r2SCAN ΔSCF predicts that an O atom (neighbours Ga at 1.92 Å (which has 4 O), Zn at 1.96 Å (4 O), Zn at 2.07 Å (4 O), Zn at 2.08 Å (4 O); 2.9 Å from the defect) at an O vacancy (charge +2; the missing O was bonded to 2 In and 2 Zn; nearest metals In at 2.4 Å, Zn at 2.4 Å, In at 2.4 Å, Zn at 2.5 Å and Zn at 3.2 Å) in amorphous phase of InGaZnO4 (270 K/ps quench) (remark: not checked against measurements; a learned potential made the glass; without the cell's charged background, about 0.2 eV higher per unit of positive charge) has an O 1s XPS binding energy shift vs. the mean over O atoms in the defect-free film of 0.86 eV.